Sc2RuCo (space group Fm-3m), Mn substituting for Co, 1 in 8; GGA-PBEsol; density of states within about 0.4 eV of the Fermi level 0.651 states/eV per atom; spin polarisation near the Fermi level -7.90 %; net spin moment of the cell 3.453 μB; largest spin moment on one atom 3.265 μB
(10-10)-oriented La$_{2}$Fe$_{3}$ surface (space group P-3m1, No. 164), slab thickness = 3.5 Å; MS-PBEl (remark: doubtful: it includes the strain energy of another functional's geometry); surface energy 1.24 J/m2
Ca2ZrSnN4 (space group P2/m), Sc substituting for Ca (site 2 of 2), 1 in 8; r²SCAN; lattice constant a 5.744 Å; lattice constant b 3.287 Å; lattice constant c 5.872 Å; mean distance from the doped site to its 6 nearest neighbours 2.357 Å; change in volume per atom -1.561 %
(10-10)-oriented MgZr$_{6}$Bi$_{2}$ surface (space group P-62m, No. 189), slab thickness = 6.7 Å; LDA (remark: doubtful: it includes the strain energy of another functional's geometry); surface energy 1.61 J/m2
(11-20)-oriented AuCuSn$_{2}$ surface (space group R-3, No. 148), slab thickness = 7.3 Å; r²SCAN (remark: doubtful); density of states within about 0.2 eV of the Fermi level 0.570 states/eV per atom
SrMnF$_{5}$ (space group C2/c, No. 15), S-for-F substitution (SF) (site 1 of 3), 1/20 substitution; GGA-PBEsol (remark: not the ground state); net spin moment of the cell 15 μB; largest spin moment on one atom 3.292 μB
NbW$_{3}$S$_{8}$ (space group Pm, No. 6), Cl-for-S substitution (ClS) (site 7 of 8), 1/32 substitution; r²SCAN+D3(BJ); density of states within about 0.4 eV of the Fermi level 0.215 states/eV per atom
CaZn$_{2}$O$_{3}$ (space group P3m1, No. 156), Fe-for-Zn substitution (FeZn) (site 2 of 2), 1/8 substitution; r²SCAN+rVV10 (remark: doubtful: the moment doesn't fit the electron count, so bands are partly filled on this k-mesh); net spin moment of the cell 4.375 μB; largest spin moment on one atom 3.750 μB
(11-20)-oriented HfZr$_{2}$ surface (space group P6/mmm, No. 191), slab thickness = 9.9 Å; HSE12s+SOC; density of states within about 0.2 eV of the Fermi level 1.159 states/eV per atom
(11-20)-oriented In$_{5}$N$_{4}$P surface (space group R3m, No. 160), slab thickness = 5.4 Å; r²SCAN; ionization energy 5.12 eV
CaCuAl (space group I4/mmm), neutral Al interstitial, 30-atom cell, from the pure elements; r²SCAN+rVV10; defect formation energy 0.93 eV
Sc2Se3 (space group P21/m); HSE03; calculated band gap 1.70 eV; vs measured: Sc2Se3 (Fddd): band gap = 2.13 eV